Calculated properties

| formula | space group | case | functional | remark | result |
|---|---|---|---|---|---|
| CoCp(CO)2 adsorbed on bare amorphous InGaZnO4 | - | coverage 0.86 per nm², intact | r2SCAN+rVV10 | one small patch, and a learned potential made the glass; a bond of the surface opens | shortest adsorbate–surface Co–Ga distance 2.29 Å; shortest adsorbate–surface O–Zn distance 2.02 Å; shortest adsorbate–surface C–O distance 1.32 Å; largest change in Co–C bond distance upon adsorption 0.179 Å; largest change in C–O bond distance upon adsorption 0.119 Å; largest C-C bond length change, adsorbed minus free molecule 0.029 Å |
| amorphous HfO2 with 6.7 OH per nm² | - | C atom (bonded to 3 H and C; one of 3 alike) of intact adsorbed GaEt3, coverage 0.84 per nm² | r2SCAN on r2SCAN+rVV10 geometries | one small patch, and a learned potential made the glass | atoms-in-molecules (AIM) charge on C in the ground state 0.06 e; net Bader charge of the core-ionized carbon atom, core-hole charge included -1.08 e; Bader electrons gained by the adsorbate upon core-hole creation (overestimates the charge transfer) 0.07; peak-to-peak variation of the initial-state carbon 1s shift among like atoms 0.25 eV |
| a-Ga-Zn-O (cation ratio Ga:Zn = 1:5) | - | O vacancy (charge +1; the missing O was bonded to 1 Ga and 3 Zn; nearest metals Ga at 1.5 Å, Zn at 1.9 Å, Zn at 2.2 Å, Zn at 2.3 Å and Zn at 3.4 Å) | HSE06 hybrid DFT | not checked against measurements; a learned potential made the glass | energy relative to the average of the states with one more and one fewer electron (positive means this form is never stable) 0.65 eV |
| MoSi2 | I4/mmm, #139 | Pt diffusion via vacancies, occupying the Si lattice site, associated with a missing Si atom | PBEsol on r2SCAN geometries | the same calculation in r2SCAN missed its lab check; may not be converged with the cell's size; an upper bound | activation energy of diffusion at a fixed vacancy concentration 0.62 eV |
| hexagonal La2O3 | P-3m1 | Mn on La's site, in its lowest form at each charge | r2SCAN meta-GGA | not checked against measurements | relaxation volume in charge state 0 -5.3 Å3 |
| InF3(01-12) | - | reaction In(PMe3)* + 3 F* → In vacancy + InF3(PMe3)(g) at a top In atom (originally bonded to 6 F), 1.17 nm² cell | rev-vdW-DF2//r2SCAN+rVV10 | not checked against measurements | energy to desorb the etch product 4.28 eV |
| gas-phase dissociative electron attachment e⁻ + Zr(CH2Ph)Cl3 → ZrCl3 + CH2Ph⁻ | - | - | PBE0-D3(BJ)//ωB97X-D3(BJ) | not checked against measurements | thermodynamic threshold energy at 0 K 1.82 eV |
| wurtzite AlN | P63mc | Si on N's site, net spin 1 μB at charge +4 and 2 μB at charge +3 | HSE06 + one-dimensional multiphonon theory | it has rearranged away from the named sites; one charge is never the lowest (negative U); an unsure charge correction; one vibration describes it poorly; the repulsion is overstated; such values missed their lab check badly, and real capture can be far faster | hole-capture cross section of the +3 charge state at 300 K, direct multiphonon process 4.1e-22 cm²; hole-capture cross section of the +3 charge state at 150 K, direct multiphonon process 2.6e-24 cm²; hole-capture cross section of the +3 charge state at 450 K, direct multiphonon process 4.2e-21 cm²; direct multiphonon hole capture coefficient at 300 K for the defect in charge state +3 3.8e-15 cm³/s; local Arrhenius activation energy of the cross-section for capturing a hole at charge +3, near 300 K 0.16 eV |